{"compound": "Q³ α-cristobalite SiO2(101) surface (4.9 SiOH nm⁻²)", "system": "band of the symmetric Ru-C stretch of C bonded to O and Ru (one mode per cell) at the reacting site after the step O-H* + RuCpEt(CO)2 → O-Ru(C5H5)(CO)2* + C2H6, supercell cross-section 1.6 nm²", "method": "r²SCAN+rVV10", "remark": "the product may have lower forms; less sure, as it couples to atoms that were held", "contribution of the assigned motion to the band [%]": 78}
{"compound": "a-InZnO (In:Zn = 1:5)", "system": "Zn atom (bonded to 3 O and 1 H; to 4 O without the defect; 1.73 Å from the defect) at an O vacancy holding one H (charge +1; as H on metal; the missing O was bonded to 4 Zn; nearest metals Zn at 1.9 Å, Zn at 2.0 Å, Zn at 2.1 Å, Zn at 2.1 Å and Zn at 3.5 Å)", "method": "r2SCAN meta-GGA", "remark": "such values missed their lab check; a learned potential made the glass", "C_Q(⁶⁷Zn) [MHz]": -10.2, "electric field gradient asymmetry parameter": 0.46}
{"compound": "dication [Cd(C2H8N2)2(H2O)2]²⁺ in water", "system": "octahedral, singlet, ligand bound by 4 amine N; ligand, in any protonation state: ethylenediamine", "method": "B3LYP-D4/C-PCM with 12 explicit outer waters", "mean length of the Cd–N bonds to the ligand's amine donors [angstrom]": 2.368, "mean cadmium–oxygen distance for inner-sphere water ligands [angstrom]": 2.433, "number of hydrogen bonds accepted from the solute by outer-shell water molecules": 6, "number of H-bonds accepted from outer-shell waters": 2}
{"compound": "F-modified W(110) (3.5 F nm⁻² added to the bare surface)", "system": "recoil ejection of WF from the surface, kick along the outward normal to the group WF as a whole with ligands that it shared with its neighbours, which has 10 W-W and 1 F-W bonds to the surface and whose W lies 1.57 Å below the highest atom, 0.85 nm² cell at 0 K", "method": "RPBE on r²SCAN geometries", "remark": "the same calculation in r2SCAN missed its lab check on differences between elements' cohesive energies", "energy required to fully detach neutral WF without re-optimisation of either fragment [eV]": 9.44}
{"compound": "HfO2/SiO2 bilayer on (110) silicon", "system": "interstitial H (charge -1; 0.3 Å into the amorphous HfO2 from the SiO2/HfO2 interface nearest the channel's lower face; nearest its centre are H at 0.0 Å, Hf at 1.8 Å and O at 2.3 Å) in a stack", "method": "PBEsol on HSE06 geometries", "remark": "atoms' shifts narrowly missed their lab check; one small model of the interface", "defect-induced Hf 4f BE shift in the initial-state approximation (one atom, 1.8 Å from the defect center) [eV]": -0.83, "defect-induced O 1s BE shift in the initial-state approximation (one atom, 2.3 Å from the defect center) [eV]": -0.91, "defect-induced O 1s BE shift in the initial-state approximation (one atom, 2.4 Å from the defect center) [eV]": -0.36, "change in O 1s binding energy on introducing the defect (initial-state model, single atom, lower in value of 2 kinds of site 2.6 Å from the defect centre) [eV]": -0.38, "defect-induced initial-state O 1s binding-energy shift for one atom 2.6 Å from the defect center (higher-valued of 2 site types at that distance) [eV]": -0.29, "defect-induced Si 2p BE shift in the initial-state approximation (one atom, 2.6 Å from the defect center) [eV]": -0.34}
{"compound": "H interstitial adjacent to the In-terminated InP(001)/HfO2 interface", "system": "0.5 Å into the amorphous HfO2 from interface 2, the lower cation-terminated (001) face of InP against HfO2, bonded to 1 H at charge +1, bonded to 1 Hf + 1 In at charge -1", "method": "HSE06 hybrid DFT", "remark": "one site in one model; shallow levels aren't counted; the defect moves or rebonds away from this site", "q (E_VBM ≤ EF ≤ E_CBM, InP) [e]": 1}
{"compound": "bare Si(100) p(2x2) slab with tilted dimers", "system": "one impact of a neutral 50 eV Ar atom, incident at 55° from the normal, on a line that passes 1.52 Å from Si 0.7 Å below the top and 1.34 Å from Si 1.4 Å below the top, slab at 0 K, depths below the host's highest atom, negative above it", "method": "r²SCAN molecular dynamics", "remark": "one trajectory, not a mean", "projectile kinetic energy at 26 fs [eV]": 49.33, "projectile kinetic energy at 30.2 fs [eV]": 47.72, "projectile kinetic energy at 48.4 fs [eV]": 31.41, "projectile kinetic energy at 51.8 fs [eV]": 15.88, "projectile kinetic energy at 98.7 fs [eV]": 1.09, "projectile kinetic energy at 179.8 fs [eV]": 1.06}
{"compound": "intermediate complex in the ligand exchange TaHI4 + BH3 → TaH2I3 + BH2I in the gas phase", "system": "singlet state, old and new bonds both present", "method": "PW6B95-D3(BJ)//ωB97X-D3(BJ)", "remark": "not checked against measurements", "H − H(separated reactants) at 298 K [kJ/mol]": -94.8}